First-principles data

[HSE06] ordered In₀.₇₅Al₁.₂₅O₃ (Ia3̄d): V/N = 10.3 Å^3/atom
[band alignment (HSE06, as a correction to r²SCAN+rVV10)] CuTlO₂ (110) (Cmcm), against: TiO2: VBO relative to rutile TiO₂ (HSE06, positive for a VBM below that of the rutile) = -3.41 eV, HSE06 minimum band offset relative to rutile TiO₂ = -3.41 eV
[PBEsol] Hf₁₅Y₁₂N₂₈ (R3̄m): Wulff-shape surface energy Σγ_hkl A_hkl/ΣA_hkl = 1.03 J/m², surface area fraction of the dominant form on the equilibrium crystal shape = 71 %, ECS flatness = 4.47, elongation ratio of the Wulff shape = 1, equilibrium morphology sphericity = 0.62, ΔEf (5 nm particle) = -1.735 eV per atom
[r2SCAN] Ce₄N₃ (Pm3̄m) (remark: the magnetic order is undecided): net magnetization = 0.04 μ_B/atom
[r2SCAN] Al₂Ru₃Sc (112̄0) (P3̄m1) (remark: on (11−20), next to Ru and Sc): r2SCAN activation energy for dissociation of adsorbed N₂ = 1.46 eV, DFT-r2SCAN transition-state energy for bond cleavage in N₂ = -0.36 eV, r²SCAN co-adsorption energy of adjacent N₂ fragments = -2.24 eV
[r²SCAN+U] V2Mo3O12 (Pbcn): theoretical E_gap = 1.20 eV
[r²SCAN+rVV10] Ga₂Cu₉IrNi₄ (Cmmm): crystallographic density Dx = 10.27 g/cm³, formation energy with respect to competing phases = 74 meV atom⁻¹, E_coh = 4.47 eV per atom, Fermi-level density of states = 0.42 per eV per atom
[r2SCAN] Zr₃O₃N₂ (010) (C2/c): γ_surf = 1.09 J/m²
[r2SCAN] NbGaSr₂O₆ (I4/m): crystallographic density Dx = 5.88 g/cm³, formation energy with respect to competing phases = -28 meV atom⁻¹, E_coh = 5.97 eV per atom
[r2SCAN] Ni₂Co₂Fe (P4/mmm): bulk modulus = 208 GPa
[r2SCAN] Sn₃Ga₁₆Zn₅SbAs₂₃ (P1): modulus of rigidity (G) = 36 GPa, E-modulus = 93 GPa
[r2SCAN] MoZrSc₂N₄ (Pmmn): E_f = -1.77 eV per atom
[r²SCAN+rVV10] chalcopyrite CuBSe₂: crystallographic density Dx = 5.77 g/cm³, formation energy with respect to competing phases = 33 meV atom⁻¹, E_coh = 4.15 eV per atom
[r2SCAN] InNi₃As (Pbcm): E_f = -0.21 eV per atom
[HSE06] BiGd₃O₆ (C2/m): theoretical E_gap = 2.83 eV
[r2SCAN] Ti13S24 (P-1): elongation ratio of the Wulff shape = 1.07, ECS flatness = 2.22, surface area fraction of the dominant form on the equilibrium crystal shape = 37 %, Wulff-shape surface energy Σγ_hkl A_hkl/ΣA_hkl = 0.37 J/m², ΔEf (5 nm particle) = -1.471 eV per atom, equilibrium morphology sphericity = 0.82
[HSE06] Ga₂SiTe (P4̄m2): theoretical minimum vertical gap between the valence and conduction bands = 1.74 eV
[r²SCANh] ilmenite-type MnNiO₃: maximum atomic magnetic moment μ_max = 2.51 μB, magnetization = 0.25 T, lowest energy among non-FM spin configurations, referenced to FM = -83 meV per magnetic atom; vs experiment: ordered moment 2.2 μB (for Mn, neutron diffraction), saturation magnetisation 0.126 T (ilmenite, 298 K)
[r2SCAN] Zr₃YN₄ (Pm3̄m): bulk modulus = 238 GPa
[r²SCAN+rVV10] ordered GeSe₀.₇₅S₀.₂₅ (P1̄): net magnetization = 0.00 μ_B/atom
[r2SCAN] WSe (134̄0) (P6₃/m): E_vac − EF = 5.44 eV
[r²SCAN+rVV10] NiB₃₆N₃₆ (C2/m): V/N = 9.0 Å^3/atom
[r²SCAN+rVV10] Li7Ag2As3 (P63cm): crystallographic density Dx = 4.14 g/cm³, formation energy with respect to competing phases = 13 meV atom⁻¹, E_coh = 2.86 eV per atom
[r²SCAN+rVV10] CsScS2 (R-3m), (10-14) surface: IP = 4.33 eV